Calculated properties

## Li2IrZn in F-43m, (110)-oriented surface
DFT (r2SCAN) results
electron work function: 3.80 eV